Computed values

SiH2Br2 was studied in VASP (PBE-MBD), where its lattice energy (U) equals 40.3 kJ mol⁻¹ and its volume per mole equals 68.8 cm³/mol.